monoclinic HfO2 (P21/c), ruthenium dopant on a hafnium site (Ru_Hf), charge +1, spin 3/2, about C1 symmetry, nucleus: O with 1 Ru at 1.87 Å and 2 Hf at 2.13 to 2.20 Å, 1.87 Å from the atom with the most spin by DD-PBE0 on HSE06 geometries => isotropic part of the ¹⁷O hyperfine tensor -5.64 MHz, ¹⁷O axial hyperfine parameter b with A∥ = a + 2b 6.75 MHz, ¹⁷O quadrupole coupling constant -4.76 MHz, Voronoi spin population of the atom 0.213 electrons
alpha-quartz O2Si, phosphorus-nitrogen pair (P_Si–N_O), charge +1, spin 1/2, about C1 symmetry, nucleus: O with 2 Si at 1.60 to 1.62 Å, 2.69 Å from the atom with the most spin by DD-PBE0 on HSE06 geometries => isotropic part of the ¹⁷O hyperfine tensor -3.44 MHz, ¹⁷O axial hyperfine parameter b with A∥ = a + 2b -5.66 MHz, ¹⁷O quadrupole coupling constant -5.54 MHz, Voronoi spin population of the atom 0.028 electrons